First-principles data

cyclo-C(CH2CH3)(O)CHCHCHCH_ads at the Ru(0001) surface | RPBE//rev-vdW-DF2 (remark: the same calculation in rev-vdW-DF2 missed its lab check) | formation energy w.r.t. CH4(g) + H2O(g) + H2(g) 8.34 eV
cyclo-CCHCH2CHCHCHCH2CH_ads at the Rh(111) surface | rev-vdW-DF2 (remark: this method missed its lab check) | E_f (vs. CH4(g), H2(g)) 6.69 eV
Cl on O's site in amorphous InGaZnO4 (cooled at 270 K/ps), at an O site originally bonded to Zn at 1.89 Å, Zn at 1.95 Å, Zn at 2.10 Å, In at 2.17 Å, Fermi level at the conduction band minimum, against ½Cl2 and ½O2 | HSE06 (relaxed in HSE06) (remark: a learned potential made the glass; not checked against measurements; one site in one model; includes a lasting rearrangement of the glass) | defect formation energy E^f[X^q] for q = +1 0.85 eV | defect formation energy E^f[X^q] for q = -1 1.47 eV
MoO(CH2CHCH2)_ads on molybdenum (321) | r²SCAN+rVV10//rev-vdW-DF2 (remark: the same calculation in rev-vdW-DF2 missed its lab check) | formation energy relative to Mo(s), CH4(g), H2O(g) and H2(g) -0.08 eV